Calculated properties

## Ca-In-Ga compound CaIn6Ga (P4/mmm, #123), neutral interstitial boron, supercell of 32 atoms
DFT-r2SCAN results
largest host-atom relaxation distance: 0.204 angstrom

## Hf-Ni compound HfNi8 (I4/mmm, #139), (100)-oriented surface, 7.6 Å thick layer
MS1 results
magnetic moment: 0.55 Bohr magnetons per atom